| crystal | system | method | remark | thermodynamic threshold energy at 0 K [eV] |
|---|---|---|---|---|
| neutral loss of NC4H8 on electron ionization of gaseous ZnCl(NC4H8) (products: ZnCl⁺ + NC4H8 + 2 e⁻) | ligand: pyrrolidino | CCSD(T)//ωB97X-D3(BJ) | not checked against measurements | 11.95 |
| the gas-phase dissociative ionization e⁻ + MnCp(CO)(PH3) → MnCp(PH3)⁺ + CO + 2 e⁻ | - | B2GP-PLYP-D3(BJ)//ωB97X-D3(BJ) | not checked against measurements; a ground state's spin is unsure; spin-contaminated | 6.03 |
| dissociative electron ionisation of an isolated WI6 molecule giving neutral WI5, I⁺ and 2 outgoing electrons | - | CCSD(T)//ωB97X-D3(BJ) | not checked against measurements; some of this molecule's thresholds have a large triples correction; includes a large, rough spin-orbit shift; the neutral has a lower form | 10.79 |
| gas-phase dissociative ionization e⁻ + Ti(NH2)3(NMe2) → Ti(NH2)3⁺ + NMe2 + 2 e⁻ | - | CCSD(T)//ωB97X-D3(BJ) | not checked against measurements | 9.86 |
| the gas-phase dissociative ionization e⁻ + Mg(SiMe3)2 → Mg(SiMe3)⁺ + SiMe3 + 2 e⁻ | - | ωB97M-V//ωB97X-D3(BJ) | not checked against measurements | 8.00 |
| gas-phase dissociative ionization e⁻ + HfCp(NMe2) → HfCp + NMe2⁺ (rearranged) + 2 e⁻ | - | r2SCAN-D4//ωB97X-D3(BJ) | not checked against measurements | 9.75 |
| the gas-phase dissociative ionization e⁻ + AlH2(NiPr2) → AlH2 + NiPr2⁺ (rearranged) + 2 e⁻ | - | CCSD(T)//ωB97X-D3(BJ) | not checked against measurements | 8.72 |
| gas-phase ion-pair formation e⁻ + BF3(py) → BF3⁻ + pyridine⁺ + e⁻ | py: pyridine | CCSD(T)//ωB97X-D3(BJ) | not checked against measurements | 10.83 |
| gas-phase dissociative electron attachment e⁻ + MnCp(C2Me2)(CO) → Mn(C2Me2)(CO)⁻ + Cp | C2Me2: 2-butyne | ωB97M-V//ωB97X-D3(BJ) | not checked against measurements; a ground state's spin is unsure; spin-contaminated | 2.32 |
| the gas-phase ion-pair formation e⁻ + Ge(MeCp)2 → Ge(MeCp)⁺ + MeCp⁻ + e⁻ | - | PBE0-D3(BJ)//ωB97X-D3(BJ) | not checked against measurements | 6.04 |
| the gas-phase dissociative electron attachment e⁻ + CoFCl(tmeda) → CoFCl⁻ + tmeda | tmeda: tetramethylethylenediamine | PBE0-D3(BJ)//ωB97X-D3(BJ) | not checked against measurements | 0.07 |
| gas-phase dissociative electron attachment e⁻ + AlCl2(hmds) → AlCl(hmds)⁻ + Cl | hmds: bis(trimethylsilyl)amido | B2GP-PLYP-D3(BJ)//ωB97X-D3(BJ) | not checked against measurements | 3.29 |